Simulation summary

NbCrMo2C2N2 (P-3m1, #164), uniaxial [11-20] strain of -1.5% by PET-OMat-S (machine-learned potential) → strain energy 3.519 meV per atom, tension-positive uniaxial stress -7.509 GPa